Calculated properties

As substituting for N in Ga4Al2N3P3 (space group R3) (1 in 6) was studied in DFT-r2SCAN, where its substitution energy equals -0.02 eV.

Within DFT-HSE06, a (11-20)-oriented surface of Rh3Cu (space group P-6m2, hexagonal) (4.0 Å thick layer) (remark: doubtful: it includes the strain energy of another functional's geometry) is found to have a surface energy of 2.03 J/m2.